| crystal | method | remark | result |
|---|---|---|---|
| CdS$_{0.1875}$Se$_{0.8125}$/Hg$_{0.125}$Cd$_{0.875}$Se heterojunction, (001) orientation, at the in-plane lattice constant of ZnTe | HSE06 + SOC | - | electron barrier from CdS$_{0.1875}$Se$_{0.8125}$ into Hg$_{0.125}$Cd$_{0.875}$Se -0.190 eV; hole barrier from CdS$_{0.1875}$Se$_{0.8125}$ into Hg$_{0.125}$Cd$_{0.875}$Se -0.153 eV; calculated bandgap of CdS$_{0.1875}$Se$_{0.8125}$ 1.474 eV; calculated bandgap of Hg$_{0.125}$Cd$_{0.875}$Se 1.132 eV |
| gallium arsenide/Hg$_{0.5}$Mg$_{0.5}$S$_{0.875}$Te$_{0.125}$ heterojunction, (110) orientation, at the in-plane lattice constant of Cd$_{0.625}$Mg$_{0.375}$S | HSE06 + SOC | this method failed a lab check: barrier for electrons | electron barrier from GaAs into Hg$_{0.5}$Mg$_{0.5}$S$_{0.875}$Te$_{0.125}$ -0.123 eV |
| MgTe/CdSe0.4375Te0.5625 on CdTe(001) | HSE06 + SOC | - | electron barrier from MgTe into CdSe$_{0.4375}$Te$_{0.5625}$ -1.378 eV; hole barrier from MgTe into CdSe$_{0.4375}$Te$_{0.5625}$ -0.497 eV; calculated bandgap of MgTe 2.935 eV; calculated bandgap of CdSe$_{0.4375}$Te$_{0.5625}$ 1.060 eV |
| Al$_{0.3125}$Ga$_{0.6875}$As$_{0.9375}$Sb$_{0.0625}$/Hg$_{0.4375}$Zn$_{0.5}$Mg$_{0.0625}$S$_{0.875}$Te$_{0.125}$ heterojunction, (110) orientation, at the in-plane lattice constant of GaAs | HSE06 + SOC | this method failed a lab check: barrier for electrons | electron barrier from Al$_{0.3125}$Ga$_{0.6875}$As$_{0.9375}$Sb$_{0.0625}$ into Hg$_{0.4375}$Zn$_{0.5}$Mg$_{0.0625}$S$_{0.875}$Te$_{0.125}$ -0.869 eV |
| indium phosphide/MgS$_{0.1875}$Se$_{0.8125}$ heterojunction, (110) orientation, at the in-plane lattice constant of InP | HSE06 + SOC | this method failed a lab check: barrier for electrons | electron barrier from InP into MgS$_{0.1875}$Se$_{0.8125}$ 0.762 eV |
| Al$_{0.6875}$Ga$_{0.3125}$As/gallium arsenide heterojunction, (001) orientation, at the in-plane lattice constant of GaAs | HSE06 + SOC | - | electron barrier from Al$_{0.6875}$Ga$_{0.3125}$As into GaAs -0.252 eV; hole barrier from Al$_{0.6875}$Ga$_{0.3125}$As into GaAs -0.398 eV; calculated bandgap of Al$_{0.6875}$Ga$_{0.3125}$As 1.954 eV; calculated bandgap of GaAs 1.304 eV |
| AlAs$_{0.5}$P$_{0.5}$/In$_{0.0625}$Al$_{0.9375}$P heterojunction, (001) orientation, at the in-plane lattice constant of GaP | HSE06 + SOC | - | electron barrier from AlAs$_{0.5}$P$_{0.5}$ into In$_{0.0625}$Al$_{0.9375}$P -0.018 eV; hole barrier from AlAs$_{0.5}$P$_{0.5}$ into In$_{0.0625}$Al$_{0.9375}$P 0.316 eV; calculated bandgap of AlAs$_{0.5}$P$_{0.5}$ 1.852 eV; calculated bandgap of In$_{0.0625}$Al$_{0.9375}$P 2.150 eV |
| germanium/Si$_{0.96875}$Sn$_{0.03125}$ heterojunction, (001) orientation, at the in-plane lattice constant of Si$_{0.5}$Ge$_{0.5}$ | HSE06 + SOC | - | electron barrier from Ge into Si$_{0.96875}$Sn$_{0.03125}$ -0.607 eV; hole barrier from Ge into Si$_{0.96875}$Sn$_{0.03125}$ 0.749 eV; calculated bandgap of Ge 0.681 eV; calculated bandgap of Si$_{0.96875}$Sn$_{0.03125}$ 0.824 eV |
| Sr$_{0.5}$Ca$_{0.5}$HfO$_3$/Sr$_{0.5}$Pb$_{0.5}$HfO$_3$ heterojunction, (001) orientation, at the in-plane lattice constant of KNbO$_3$ | a dielectric-dependent hybrid + SOC | this method failed a lab check: barrier for electrons | electron barrier from Sr$_{0.5}$Ca$_{0.5}$HfO$_3$ into Sr$_{0.5}$Pb$_{0.5}$HfO$_3$ -1.451 eV |
| In$_{0.0625}$Al$_{0.375}$Ga$_{0.5625}$N/Al$_{0.6875}$Ga$_{0.3125}$N heterojunction, (0001) orientation, at the in-plane lattice constant of GaN | HSE06 + SOC | - | electron barrier from In$_{0.0625}$Al$_{0.375}$Ga$_{0.5625}$N into Al$_{0.6875}$Ga$_{0.3125}$N 0.574 eV; calculated bandgap of In$_{0.0625}$Al$_{0.375}$Ga$_{0.5625}$N 3.664 eV; calculated bandgap of Al$_{0.6875}$Ga$_{0.3125}$N 4.447 eV |
| GaAs$_{0.5}$P$_{0.5}$/Al$_{0.375}$Ga$_{0.625}$As$_{0.5}$P$_{0.5}$ heterojunction, (110) orientation, at the in-plane lattice constant of GaAs$_{0.5}$P$_{0.5}$ | HSE06 + SOC | - | electron barrier from GaAs$_{0.5}$P$_{0.5}$ into Al$_{0.375}$Ga$_{0.625}$As$_{0.5}$P$_{0.5}$ -0.201 eV; hole barrier from GaAs$_{0.5}$P$_{0.5}$ into Al$_{0.375}$Ga$_{0.625}$As$_{0.5}$P$_{0.5}$ 0.211 eV; calculated bandgap of GaAs$_{0.5}$P$_{0.5}$ 2.013 eV; calculated bandgap of Al$_{0.375}$Ga$_{0.625}$As$_{0.5}$P$_{0.5}$ 2.023 eV |
| BaZrO3/BaZr0.75Sn0.25O3 on BaZr0.75Sn0.25O3(001) | a dielectric-dependent hybrid + SOC | this method failed a lab check: barrier for electrons | electron barrier from BaZrO$_3$ into BaZr$_{0.75}$Sn$_{0.25}$O$_3$ 0.216 eV |